We ran PBEsol on r2SCAN+rVV10 geometries on (001)-oriented polar orthorhombic Hf0.5Zr0.5O2 (space group Pca2_1) between short-circuited titanium-terminated TiN(111) electrodes (film 8 cation planes thick, ordered alloy, rock-salt TiN strained in-plane to the film, abrupt one-domain model, polarization measured against cubic fluorite, Ru-for-metal substitution in the electrode's first plane at the top interface, polarization toward the top interface) (remark: not checked against measurements) and found that its out-of-plane electric field in the film (negative if it opposes the polarization) is 8.3 MV/cm.
We ran PBEsol on r2SCAN+rVV10 geometries on a wurtzite Al0.67Sc0.33N(0001) thin-film capacitor with its top and bottom W(110) electrodes shorted together (8 cation planes thick, ordered alloy with zigzag chains of the rarer cation, bcc W strained to fit the film, abrupt single-domain model, with 1/3 N added for each outermost cation at its top interface, polarized away from the top interface) (remark: not checked against measurements) and found that its out-of-plane electric field in the film (negative if it opposes the polarization) is 1.4 MV/cm.
We ran TASK on r2SCAN+rVV10 geometries on a short-circuited metal-ferroelectric-metal capacitor with (001)-oriented Pca21 HfO2 and IrAl(110) electrodes (8 cation layers thick, CsCl-type IrAl strained to match the film, abrupt interfaces, single domain, polarization referenced to cubic fluorite) (remark: not checked against measurements; sensitive to the k-mesh) and found that its out-of-plane electric field in the film (negative if it opposes the polarization) is 1.5 MV/cm.
We ran r2SCAN+rVV10 on a tetragonal PbZr0.5Ti0.5O3(001) thin film (space group P4mm) with platinum (001) top and bottom electrodes shorted together (16 cation planes thick, ending in (Zr,Ti)O2 below and PbO above, ordered alloy, fcc Pt strained to fit the film, abrupt single-domain model, polarized away from the top interface) (remark: not checked against measurements) and found that its out-of-plane electric field in the film (negative if it opposes the polarization) is -3.4 MV/cm.
When a capacitor at V = 0 (film: wurtzite Al0.67Sc0.33N (0001), both electrodes: TiN (111) with Ti termination) (8 cation planes thick, ordered alloy with zigzag chains of the rarer cation, rock-salt TiN strained to fit the film, single domain, with In in place of all the outermost cations at its top interface, polarized toward the top interface) is calculated with LDA on r2SCAN+rVV10 geometries (remark: not checked against measurements; the electrode is strained by up to 5.6%; an interface reacted), the out-of-plane electric field in the film (negative if it opposes the polarization) is 2.8 MV/cm.
We ran r2SCAN+rVV10 on a shorted FeCAP made of (111)-oriented Pca21 ZrO2 and Ru(0001) electrodes (6 cation planes thick, hcp Ru strained to fit the film, abrupt single-domain model, polarization counted from cubic fluorite, with 1/2 N added for each outermost cation at its top interface, polarized away from the top interface) (remark: not checked against measurements) and found that its out-of-plane electric field in the film (negative if it opposes the polarization) is -0.2 MV/cm.
We ran r2SCAN+rVV10 on a wurtzite Al0.67Sc0.33N(0001) thin-film capacitor with its top and bottom Mo(110) electrodes shorted together (8 cation planes thick, ordered alloy with zigzag chains of the rarer cation, at +1% biaxial strain, bcc Mo strained to fit the film, abrupt single-domain model) (remark: not checked against measurements) and found that its out-of-plane electric field in the film (negative if it opposes the polarization) is 1.8 MV/cm.
When a shorted FeCAP made of (001)-oriented Pca21 Hf0.5Zr0.5O2 and W(110) electrodes (8 cation planes thick, ordered alloy, bcc W strained to fit the film, abrupt single-domain model, polarization counted from cubic fluorite, with Hf in place of all the outermost cations at its top interface, polarized toward the top interface) is calculated with RPBE on r2SCAN+rVV10 geometries (remark: not checked against measurements), the out-of-plane electric field in the film (negative if it opposes the polarization) is 2.4 MV/cm.
We ran r2SCAN+rVV10 on a shorted FeCAP made of (001)-oriented Pca21 Hf0.5Zr0.5O2 and Mo(110) electrodes (8 cation planes thick, ordered alloy, bcc Mo strained to fit the film, single domain, polarization counted from cubic fluorite, with Sn in place of all the outermost cations at its top interface, polarized toward the top interface) (remark: not checked against measurements; an interface reacted) and found that its out-of-plane electric field in the film (negative if it opposes the polarization) is 0.3 MV/cm.
When a wurtzite Al0.67Sc0.33N(0001) thin-film capacitor with its top and bottom Pd(110) electrodes shorted together (single-domain ordered-alloy slab with 8 cation planes, minority cations forming zigzag chains, fcc palladium strained to fit the slab, atomically abrupt interfaces) is calculated with LDA on r2SCAN+rVV10 geometries (remark: not checked against measurements; the electrode is strained by up to 5.6%; an electrode reconstructed), the out-of-plane electric field in the film (negative if it opposes the polarization) is -4.1 MV/cm.
When (001)-oriented polar orthorhombic ZrO2 (space group Pca2_1) between short-circuited titanium-terminated TiN(111) electrodes (8 cation planes thick, rock-salt TiN strained to fit the film, abrupt single-domain model, polarization counted from cubic fluorite, with 1/2 O removed and 1/2 N added for each outermost cation at its top interface, polarized toward the top interface) is calculated with RPBE on r2SCAN+rVV10 geometries (remark: not checked against measurements; a band edge is near the Fermi level in r2SCAN+rVV10, so carriers may spill into the film), the out-of-plane electric field in the film (negative if it opposes the polarization) is -3.3 MV/cm.
When a monoclinic P21/c ZrO2 (001) film sandwiched between short-circuited Ir(110) electrodes (8-cation-plane film at the polar phase's lattice, twofold axis a ∥ the polar phase's long axis, fcc Ir strained to fit the film, abrupt single-domain) is calculated with RPBE on r2SCAN+rVV10 geometries (remark: not checked against measurements), the out-of-plane electric field in the film (magnitude) is 0.0 MV/cm.
When a short-circuited metal-ferroelectric-metal capacitor with (001)-oriented Pca21 Hf0.5Zr0.5O2 and IrAl(110) electrodes (thickness = 8 cation planes, ordered alloy configuration, misfit strain applied to the CsCl-type IrAl electrodes, abrupt interfaces and a single domain assumed, polarization w.r.t. nonpolar cubic fluorite) is calculated with RPBE on r2SCAN+rVV10 geometries (remark: not checked against measurements), the out-of-plane electric field in the film (negative if it opposes the polarization) is 1.6 MV/cm.
We ran PBEsol on r2SCAN+rVV10 geometries on a shorted FeCAP made of (001)-oriented Pca21 ZrO2 and W(110) electrodes (8 cation planes thick, bcc W strained to fit the film, abrupt single-domain model, polarization counted from cubic fluorite, with 1/2 O removed for each outermost cation at its top interface, polarized toward the top interface) (remark: not checked against measurements) and found that its out-of-plane electric field in the film (negative if it opposes the polarization) is -0.9 MV/cm.
When a shorted FeCAP made of (111)-oriented Pca21 Hf0.5Zr0.5O2 and Ru(0001) electrodes (6 cation planes thick, ordered alloy, hcp Ru strained to fit the film, single domain, polarization counted from cubic fluorite, with Ga in place of all the outermost cations and 1/2 O removed for each outermost cation at its top interface, polarized toward the top interface) is calculated with r2SCAN+rVV10 (remark: not checked against measurements; an interface reacted), the out-of-plane electric field in the film (negative if it opposes the polarization) is 5.9 MV/cm.
We ran TASK on r2SCAN+rVV10 geometries on a polar orthorhombic Hf0.5Zr0.5O2(111) thin film (space group Pca2_1) with platinum (111) top and bottom electrodes shorted together (6 cation planes thick, ordered alloy, fcc Pt strained to fit the film, abrupt single-domain model, polarization counted from cubic fluorite, with Al in place of all the outermost cations and 1/2 O removed for each outermost cation at its top interface, polarized away from the top interface) (remark: not checked against measurements; an electrode reconstructed) and found that its out-of-plane electric field in the film (negative if it opposes the polarization) is -0.8 MV/cm.